r²SCAN+rVV10 gives T2-MgAl2C2 in P-3m1 (element: Al) an electric field gradient V_zz at the Al site of 2.50 10²¹ V/m², an aluminum quadrupole asymmetry parameter of 0.00, a NQCC of ²⁷Al of 8.86 MHz and a max. ν_NQR(²⁷Al) of 2.66 MHz.